The reaction GeH4(g) + H* → GeH3* + H2(g) (exchange with a surface group; the two bonds swap partners) at a surface Si atom on H-terminated Si(001)-(2×1) under −3.0% biaxial strain (2.22 nm² simulation cell) was studied in HSE06-D3(BJ)//r²SCAN+rVV10 (remark: not checked against measurements), where its precursor-state adsorption energy before reaction (negative = bound) equals -0.27 eV, its overall reaction energy, from separated reactants to separated products equals -0.41 eV, its ΔE$_{rxn}$ from the separated reactants to the adsorbed products, prior to desorption equals -0.47 eV and its energy required to desorb the gaseous product equals 0.06 eV.